Calculated properties

* V_O defect in the interface region of Si4O5N2 on Si(001), d = 4.3 Å from interface 1 into a-Si4O5N2, local coordination 2 × Si: DFT (r2SCAN) (remark: one site in one model; the same calculation in HSE06 missed its lab check) effective electron correlation energy, U_eff, of the defect in charge state +1 -1.96 eV
* Ge (No. 227), B_Ge at the ISF on the (111) plane, net charge 0, dopant plus its carrier, as at high doping levels: HSE06 on r2SCAN geometries (VASP) (remark: not checked against measurements; the cell has little or no gap) segregation energy at the site closest to the fault plane (negative = bound) 0.030 eV, minimum segregation energy among sites near the fault, negative if attractive -0.016 eV
* Magnéli phase Ti6O11 (No. 2): rev-vdW-DF2 (remark: has imaginary modes; its phonons are doubtful; open d shells are described poorly without a U) ω_max (no LO–TO splitting) 640 cm⁻¹, E_ZPE 0.065 eV atom⁻¹, phonon entropy at 298 K per mole of formula units 306.8 J/(mol K)
* the gas-phase dissociative ionization e⁻ + LaF → La + F⁺ + 2 e⁻: B2GP-PLYP-D3(BJ)//ωB97X-D3(BJ) (remark: not checked against measurements; includes a large, rough spin-orbit shift; spin-contaminated; an atom's spin-orbit lowering may be too small) Eth (thermochemical, 0 K) 23.98 eV
* gaseous TaF5(SMe2)⁺, doublet, in loosely held pieces, cation of: (dimethyl sulfide)pentafluorotantalum: ωB97X-D3(BJ) Hirshfeld charge on Ta 1.07 e, least positive Hirshfeld partial charge among the fluorine atoms -0.25 e, maximum F partial atomic charge (Hirshfeld) -0.17 e, unpaired spin population on tantalum from Hirshfeld analysis 0.00, lowest Hirshfeld spin population on a single F atom 0.00, highest F Hirshfeld spin population 0.03
* CHCO* → CHC* + O* on Mo(321): harmonic transition-state theory on rev-vdW-DF2 (remark: this method missed its lab check on barriers) decadic logarithm of the forward rate coefficient in s⁻¹ at 200 °C 9.7, decadic logarithm of the forward rate coefficient in s⁻¹ at 300 °C 10.3, decadic logarithm of the forward rate coefficient in s⁻¹ at 400 °C 10.8, log10(k_rev/s⁻¹) at 300 °C, per site at unit coverages -4.5
* 4H-SiC, Mo interstitial (Mo_i): hybrid DFT (HSE06) (remark: a lower state may be missing; less sure for a partly filled d or f shell; the host's gap may be too narrow; this method missed its lab check) (+3/+2) CTL above the VBM 0.32 eV, (+3/+2) CTL below the CBM 2.81 eV, (+2/+1) CTL above the VBM 0.87 eV, (+2/+1) CTL below the CBM 2.27 eV, (+1/0) CTL above the VBM 1.88 eV, (+1/0) CTL below the CBM 1.26 eV
* Nb2N (No. 162), H interstitial (H_i), preferred site, H chemical potential from H2(g): r2SCAN+rVV10 on rescaled r2SCAN geometries (remark: not checked against measurements) energy of solution ΔE_sol (ZPE not included) -0.11 eV, E_sol incl. r2SCAN ZPE -0.10 eV
* H-covered Si(001)-2×1, neutral S atom on Si's site, surface supercell of 2.36 nm²: r2SCAN+rVV10 (remark: this method missed its lab check; includes a rearrangement of the surface) E_seg(9→1), top layer, negative = favourable -0.55 eV, segregation energy from layer 9 to layer 3 (beneath a dimer row), negative if favorable -0.40 eV
* gaseous COF2, name: carbonyl fluoride: ωB97X-D3(BJ) E_ZPE 0.388 eV
* SiO2(101) (α-cristobalite) with a surface hydroxyl density of 4.9 nm⁻² in the form of single silanols, etch step (*CH2)(*O)2SiF + HF(g) + H2O(g) → (*O)2SiF2 + *CH3 + H2O(g) (HF breaking the Si-C back bond, with H2O as the proton's relay; CH2 in place of one of the site's O neighbours), cell area 1.63 nm²: transition-state theory on ωB97M-V//r2SCAN+rVV10 with a CCSD(T) cluster correction (remark: r2SCAN+rVV10 missed its lab check on barriers) log10 k_ads→TS (s⁻¹) at 25 °C, adsorbed state as reactant -28.6, log10 k_ads→TS (s⁻¹) at 250 °C, adsorbed state as reactant -11.4, log10 k_ads→TS (s⁻¹) at 600 °C, adsorbed state as reactant -2.2
* GaAs (No. 216), glide on (111) with slip vector 1/6[11-2], glide set, 3% compressive strain normal to the slip plane, including the work done against the constant normal stress: DFT (r2SCAN) length of the slip vector, b 2.314 Å
* hydroxyl-covered monoclinic HfO2(-111) with OH densities of 2.3 nm⁻² (terminal) and 2.3 nm⁻² (bridging), surface Hf atom (bonded to 6 O, and to O of the adsorbate; 1.8 Å below the adsorbate-free surface's top heavy atom) beside intact adsorbed CF3COOH, adsorbed at an areal density of 0.76/nm²: HSE06 ΔSCF on r2SCAN+rVV10 geometries (remark: its lab check passed, but had no case like this; at best metastable, as a reacted form is lower; a bond of the surface opens; less sure for a transition metal in a compound) Hf 4f7/2 binding energy shift relative to the substrate peak 0.23 eV
* t-phase ZrO2 (space group P42/nmc) with 3.12 cation% Sc and 3.12 cation% V, zero pressure, one Zr30ScVO64 SQS: r2SCAN+rVV10 (remark: not checked against measurements) Hill-averaged bulk modulus 190 GPa, VRH shear modulus 67 GPa
* amorphous Ga-Zn mixed oxide with a molar Ga-to-Zn ratio of 1:5, O atom (bonded to 4 Zn; 3.04 Å from the defect) at interstitial H (charge +1; as a hydroxyl; nearest metals Zn at 2.4 Å, Zn at 2.6 Å, Zn at 2.6 Å, Zn at 2.6 Å and Zn at 2.7 Å): DFT (r2SCAN) (remark: such values missed their lab check; a learned potential made the glass; the sign means little, as η is near 1) ¹⁷O quadrupole coupling constant (C_Q) 2.09 MHz, asymmetry parameter η of the electric field gradient tensor 0.97
* first transition state in the aqueous cleavage of the Ge-O bond of Ge(OH)3-OSiH3 (a cluster model of SiGe's oxide) by NH3, 3 further explicit waters, etchant at 1 mol/L, associative path; at this point: Ge-N forms: B3LYP-D4/C-PCM interatomic distance r(Ge-O) for the bond to the departing group 1.812 Å, unsigned wavenumber of the imaginary mode 125 cm⁻¹, bond-forming Ge–N distance 2.830 Å, ∠(forming bond, bond to LG) 174 °